r²SCAN+rVV10 gives the (20-23) hcp Tm surface (remark: perhaps lowered by a distortion) an E_surf of 1.32 J m-2. r2SCAN gives In2VO5 (indium vanadium oxide) (#62) a density of 6.40 g/cm3, a formation energy with respect to competing phases of 9 meV per atom and a cohesive energy (E_coh) of 5.10 eV/atom. Experiment gives In2VO5 (Pnma) a density of 6.52 g/cm³ (single crystal, measured density).